DFT results

Zn at the bcc W Σ9 (114)[1-10] symmetric tilt GB, substituting for W 1.4 Å from the boundary plane, one solute atom per 0.85 nm²
functional: r2SCAN
remark: this method missed its lab check
segregation energy relative to a substitutional site in bulk W (negative = favorable segregation): -0.47 eV